Computed values

According to rev-vdW-DF2 on r²SCAN+rVV10 geometries, the reaction B-N + H2O → B-OH + H-N of one molecule with one B-N bond in amorphous SiBCN with 8% H (modelled as Si28B24N54C8H10) (at one 1.45 Å bond picked for a low transition state, with the attacked B bonded to 3 N, and the leaving N to 1 H and 2 B at angles of 104° and 118° to the bond) (remark: the same calculation in r2SCAN+rVV10 missed its lab check on reaction energies; the glass is a bond-switching model; this glass's gap and easiest reactions may be those of defects; the attacked bond doesn't fully break) has a reaction energy (from the free gas and the empty glass, negative if favourable) of -2.03 eV.